Computed values

Calculations on the ligand transfer O* + Hacnac → O-H* + acnac* (acnac = 4-iminopent-2-en-2-olate), which hands acnac to a top Y atom (originally bonded to 5 O) on adsorbate-free Y2O3(111) (bixbyite) (cell area 1.94 nm²) with ωB97M-V//r2SCAN+rVV10 (remark: not checked against measurements) yield a ΔE_ads before reaction (negative if bound) of -2.00 eV.
With DFT-r2SCAN, we obtain for a freestanding (10-11) thin film (t = 0.41 nm) of VSi2 (#180) ([1-210] transport at 300 K, 9-atomic-layer slab with two Si-terminated surfaces, each cleaved 0.60 Å above the underlying Si layer) (remark: not checked against measurements; magnetic here, unlike the bulk, perhaps spuriously) a ballistic conductance per unit width for a Fermi level shift of -0.2 eV of 1.55 G₀/nm, a ballistic conductance per unit width for a Fermi level shift of -0.1 eV of 2.55 G₀/nm, a ballistic conductance per unit width for a Fermi level shift of +0.1 eV of 1.65 G₀/nm and a ballistic conductance per unit width for a Fermi level shift of +0.2 eV of 1.71 G₀/nm.
With PBEsol ΔSCF on r2SCAN+rVV10 geometries, we obtain for a surface Hf atom (bonded to 4 O and 2 F, and to N of the adsorbate; 0.9 Å below the adsorbate-free surface's top heavy atom) beside reacted trisilylamine (split into H6NSi2 (on Hf) and SiH3 (on O)) on fluorinated monoclinic HfO2(001) with 7.6 × 10¹⁴ bridging F atoms/cm² (adsorption density 0.95 nm⁻²) (remark: its lab check passed, but had no case like this; one of several forms of this termination; the surface is metastable, as it has a lower form; its calibration, in a metal, may not carry over; other products may be lower; less sure for a transition metal in a compound) a Hf 4f7/2 core ionization energy (relative to the vacuum level of the surface with no adsorbate, calibrated using one experimental peak) of 22.38 eV.
With r2SCAN ΔSCF, we obtain for an Al–Be defect pair (Al_{Ga}–Be_{Ga}) in alpha-GaN (charge -1, atom: Al with 4 N at 1.88 to 1.93 Å, part of the defect) (remark: such values missed their lab check, which had only other elements) an Al 2p XPS chemical shift vs. Al on the Ga site (q = 0) of -0.46 eV, an initial-state component of the Al 2p XPS chemical shift, referenced to aluminum substituting for gallium in the 0 charge state of -0.45 eV and a final-state contribution to the Al 2p core-level shift relative to Al on the Ga site in charge state 0 of -0.01 eV.
Calculations on one N2 molecule in GeO2 in the amorphous state (most stable site in a single supercell, center 3.41 Å from the nearest unperturbed host atom, shortest guest–host distance d(N–O) = 3.13 Å) with r2SCAN+rVV10 (remark: not checked against measurements; a learned potential made the glass) yield an incorporation energy E_inc (free-gas reference, negative means bound) of -0.29 eV and a vibrational zero-point contribution to the solution energy E_sol of 0.02 eV.
Calculations on N2H4 adsorbed on Rh(111) already carrying 3.0 PF3 adsorbates per square nanometre (A = 1.01 nm²) with RPBE//rev-vdW-DF2 (remark: the same calculation in rev-vdW-DF2 missed its lab check on clean surfaces) yield an energy of adsorption (negative = exothermic) of -0.75 eV and a change in E_ads with respect to the pristine surface (positive = less strongly bound) of -0.15 eV.
With r2SCAN on r2SCAN+rVV10 geometries, we obtain for intact adsorbed SiMe3(OMe) on bare, distorted (100) surface of cubic TaN (adsorption density 0.65 nm⁻²) (remark: the thin slab distorts; the surface is metastable, as it has a lower form; at best metastable, as a reacted form is lower) a work function (WF) of the surface with the adsorbed species of 2.50 eV.
Calculations on a vacancy of Si next to interstitial H in zinc-blende SiGe (F-43m) (an ordered alloy, net spin 1 μB at charge 0 and 2 μB at charge -1) with HISS + one-dimensional multiphonon theory with HSE06 coupling (remark: the spin is unsure; the carrier changes its orbital on the way; from an extrapolated curve; other routes probably dominate; such values missed their lab check badly, and real capture can be far faster) yield a direct nonradiative multiphonon electron capture cross section at T = 300 K, initial charge state 0 of 3.8e-24 cm² and a σ_p (direct multiphonon, 300 K, q = -1) of 8.7e-18 cm².